DFT results

nitrogen-containing Σ = 7 (321)[-111] symmetrical tilt boundary in body-centred cubic W, interstitial solute, areal density 2.66 nm⁻²; r2SCAN + Landauer transport (remark: this method missed its lab check on pure metals' clean boundaries; may not be converged); impurity-induced excess boundary resistance (resistance × area): 0.25 fΩ m²; area-normalized resistance: 1.42 fΩ m²; mean electron reflection probability: 54.1 %; ballistic Landauer conductance per unit area: 0.3802 ×10¹⁵ S/m²
fcc Ir Σ27 (1 -4 1)/(-11 -4 5) asymmetric grain boundary (θ = 35.4°) with interstitial O, MLIP stability rank 40/123 (rank 1 most stable), solute coverage 1.06 atoms/nm²; PBEsol + Landauer transport (remark: the same calculation in r2SCAN missed its lab check on pure metals' clean boundaries; the solute changed the boundary's structure); impurity-induced excess boundary resistance (resistance × area): 0.029 fΩ m²; area-normalized resistance: 0.640 fΩ m²; mean electron reflection probability for incidence from the (1 -4 1) grain: 57.1 %; mean electron reflection probability for incidence from the (-11 -4 5) grain: 56.4 %; ballistic Landauer conductance per unit area: 0.8872 ×10¹⁵ S/m²
tungsten replacing nickel at a Σ5 (210)[001] symmetrical tilt boundary in CsCl-structured NiAl, GB solute coverage = 5.45 atoms nm⁻²; r2SCAN + Landauer transport (remark: this method missed its lab check on pure metals' clean boundaries; the solute changed the boundary's structure; may not be converged); impurity-induced excess boundary resistance (resistance × area): 0.911 fΩ m²; area-normalized resistance: 1.73 fΩ m²; mean electron reflection probability: 63.7 %; ballistic Landauer conductance per unit area: 0.3688 ×10¹⁵ S/m²
B solute at the fcc Cu Σ5 (001) twist boundary, interstitial solute, areal density 1.56 nm⁻²; r2SCAN + Landauer transport (remark: this method missed its lab check on pure metals' clean boundaries; the solute changed the boundary's structure; may not be converged); impurity-induced excess boundary resistance (resistance × area): 0.034 fΩ m²; area-normalized resistance: 0.192 fΩ m²; mean electron reflection probability: 17.5 %; ballistic Landauer conductance per unit area: 0.9129 ×10¹⁵ S/m²